Calculated properties

compound	space group	system	theory	remark	result
SrBi2O6	P-31m	(11-20) surface, 8.4 Å film	HSE06@PBE	-	ionization potential 8.25 eV
Fr2MnCl4	I4/mmm, tetragonal	O incorporated on the Cl sublattice (O_{Cl}) (next to 2 Mn), substituted fraction x = 1/16	HSE06	-	theoretical max. energy gap near EF 2.783 eV; theoretical electronic gap between occupied and empty levels 2.783 eV; net magnetic moment of the simulation cell (spin only) 1 Bohr magnetons; largest local magnetic moment (spin contribution) 4.554 Bohr magnetons
AuCu3-type YTl3	Pm-3m	neutral Y vacancy, 32-atom cell, Tl-rich	r2SCAN	-	ΔEf 0.88 eV
RbMgAgTe2	-	film with its surfaces parallel to the (100) planes, ~9 Å thick	GAM	-	ionization potential 4.05 eV
Na2LiRhH6 (110)	Fm-3m, cubic	7.6 Å slab	MS-B86bl	-	EA 2.28 eV
ZrTeSe4	C2/m, monoclinic	-	HSE06+D3(BJ)	-	theoretical max. energy gap near EF 0.959 eV; theoretical electronic gap between occupied and empty levels 0.959 eV
UB2C	Pmma	neutral B-on-C antisite, 32-atom cell	rVV10	doubtful	net magnetic moment of the simulation cell (spin only) 6.742 Bohr magnetons; largest local magnetic moment (spin contribution) 0.670 Bohr magnetons
Zr2V3Ir (10-10)	P63/mmc, hexagonal	8.9 Å slab	HSE06	-	mean density of states in a window of roughly ±0.2 eV centred on EF 0.803 states/eV per atom
CdGeO3	C2/c	(001) surface, 10.5 Å film	mBEEF	-	EA 5.01 eV
L10 CoPt	-	Sb incorporated on the Co sublattice (Sb_{Co}), substituted fraction x = 1/16	r2SCAN	-	cell length a 2.702 angstrom; c-axis lattice parameter 3.749 angstrom; average distance from the dopant site to its 12 nearest neighbors 2.763 angstrom; lattice volume change on a per-atom basis 2.519 %
LaCo2 (11-20)	P6/mmm, hexagonal	3.9 Å slab	AM05	-	mean density of states in a window of roughly ±0.2 eV centred on EF 1.705 states/eV per atom; spin polarization ratio near the Fermi energy -65.92 %; largest local magnetic moment (spin contribution) 1.261 Bohr magnetons
FeAl6	Cmcm, orthorhombic	-	r2SCAN	-	reflectance at 589 nm 60.96 %; refractive index at 589 nm 4.609; extinction coefficient at 589 nm 3.970; refractive index at 193 nm 0.598; extinction coefficient at 193 nm 2.667
Ta3B4	Immm, orthorhombic	Hf incorporated on the Ta sublattice (Hf_{Ta}) (7-fold site), substituted fraction x = 1/15	r2SCAN	-	cell length a 3.134 angstrom; length of lattice vector b 3.297 angstrom; c-axis lattice parameter 14.05 angstrom; average distance from the dopant site to its 7 nearest neighbors 2.425 angstrom; lattice volume change on a per-atom basis 0.659 %
Ag2CuAl2	R3m, rhombohedral	Ni incorporated on the Cu sublattice (Ni_{Cu}), substituted fraction x = 1/7	SevenNet-0 (machine-learned potential)	-	substitutional energy -0.26 eV
BaRh2Si2 (010)	P21/c, monoclinic	6.6 Å slab	r2SCAN	-	mean density of states in a window of roughly ±0.2 eV centred on EF 0.493 states/eV per atom
ScSbSe2Te	-	As incorporated on the Te sublattice (As_{Te}) (next to 3 Sb) in a sheet, substituted fraction x = 1/6	vdW-DF3-opt2	doubtful: it includes the strain energy of another functional's geometry	substitutional energy 0.49 eV
VMoGe4	Cmme	-	PBEsol	-	mean density of states in a window of roughly ±0.4 eV centred on EF 0.373 states/eV per atom; G_VRH 128.5 GPa; Young's modulus (Voigt–Reuss–Hill average) 305.7 GPa; Poisson's ratio (Voigt–Reuss–Hill average) 0.190; polycrystalline P-wave velocity 6.353 km/s; transverse wave speed cT in a polycrystalline solid 3.932 km/s
SrAu3Sn3	Pmmn	-	HSEsol	-	theoretical band gap Eg 0.00 eV
Co8Sn (101)	I4/mmm, tetragonal	9.7 Å slab	HSE06	doubtful: the run may have ended in a false, metastable or unconverged electronic or spin state	net magnetization 1.70 Bohr magnetons per atom
LaCu5	F-43m, cubic	neutral interstitial H atom (H_{i}), cell size N_atoms = 24	r2SCAN+SOC	-	mean density of states in a window of roughly ±0.4 eV centred on EF 0.411 states/eV per atom
LaFBrI	R3m	Te substituting for I, 1 in 7	r2SCAN+D3(BJ)	-	substitutional energy 2.64 eV
Ni6CuAgAl4	I4/mmm, tetragonal	-	r2SCAN	-	transverse wave speed cT in a polycrystalline solid 2.899 km/s; elastic Debye temperature θD 424.1 K
CaAg6Ga4	P-6m2, hexagonal	Zn incorporated on the Ga sublattice (Zn_{Ga}) (10-fold site), 25% Zn-doped	HSE06	-	mean density of states in a window of roughly ±0.4 eV centred on EF 0.294 states/eV per atom
zircon-type ScVO4	I41/amd	Pb substituting for Sc, 25% Pb	r2SCAN+rVV10	doubtful: the moment doesn't fit the electron count, so bands are partly filled on this k-mesh	net magnetic moment of the simulation cell (spin only) 0.825 Bohr magnetons; largest local magnetic moment (spin contribution) 0.183 Bohr magnetons